Crystal	Symmetry	System	Functional	Remark	Specific surface energy [J/m²]
RuV₃Si₈ (1 0 0)	P4/mmm, #123	-	LDA	-	2.15
Sr2TiGeO6	Fm-3m	(110) surface	r2SCAN	-	1.32
Tc2NiRu	Cmcm	(010) surface, no spin	r2SCAN	-	2.75
Hg₂Mg₂Ag₃Tl₅Na₂S₁₄ (1 0 0)	C222, #21	-	r2SCAN	-	0.28
alpha-ZnP₂ (1 1 1)	P4₃2₁2, #96	-	r2SCAN	-	0.78
V₂CuO₆ (1 1 0)	P1̄, #2	-	r2SCAN+U	-	0.45
PdMg₂Te₂ (0 0 1)	I4̄2d, #122	-	r2SCAN+rVV10	-	0.63
TiCdTl₂Te₄ (1 1 0)	I4̄2m, #121	-	r2SCAN+rVV10	may be polar	0.57